Simulation summary

Formula; Space group; Functional; K0 [GPa]; measured
Th3ScAs4 (thorium scandium arsenide); Pm-3m, cubic; DFT-PBEsol; 103; -
Pt2LaGeSi; Pmm2, orthorhombic; PET-OMat-S (machine-learned potential); 129; -
K2NaAlAs2 (potassium sodium aluminum arsenide); Ibam, orthorhombic; PET-OMat-S (machine-learned potential); 21; -
Mn3Pd3Si2Ge; P-6; MACE-MPA-0 (machine-learned potential); 128; -
Mg3Cd3Se4S2; Cm; MACE-MPA-0 (machine-learned potential); 45; -
Pd-Ni compound PdNi4; C2/m, monoclinic; SevenNet-0 (machine-learned potential); 216; -
Sn4S6TeSe; R3m; PET-OMAD-S+D3(BJ) (machine-learned potential); 41; -
PtSnS2Te2; P2/m, monoclinic; optB88-vdW; 33; -
Ag4Br3Cl; P-43m, cubic; GFN1-xTB (tight binding); 38; -
spinel cadmium indium oxide; -; DFT-PBE; 126; -
InCu2Sb; P-6m2; AM05; 87; -
Al2Mo4CN; P-3m1, trigonal; MACE-MPA-0 (machine-learned potential); 189; -
Al2InGa3P6 (aluminum indium gallium phosphide); Cm, monoclinic; PET-MAD-S 1.6 (machine-learned potential); 76; -
MoW2N3; R32; DFT-PBE; 366; -
Cu-Rh compound CuRh3; Pm-3m, cubic; PET-MAD-S 1.6 (machine-learned potential); 217; -
magnesium metasilicate (MgSiO3); C2/m, monoclinic; DFT-PBEsol; 136; MgSiO3 (perovskite, Pnma): bulk modulus 258 GPa (powder, static compression XRD)